Computed values

formula, case, method, remark, migration energy of the Co–vacancy pair on Ru sites along [2-1-10] [eV], migration energy of the Co–vacancy pair on Ru sites along [01-10] [eV], Co interstitial(cy) migration barrier along [2-1-10] [eV], Co interstitial(cy) migration barrier along [01-10] [eV]
Co diffusion along the coincidence interface of Ru(0001) with Ti-terminated TiN(111), "matched at 16:13 surface cells, rotated by 13.9°, TiN strained by 0.3% and 0.3%", GGA-PBEsol, the same calculation in r2SCAN missed its lab check; an idealized interface, 2.52, 2.52, 1.91, 1.91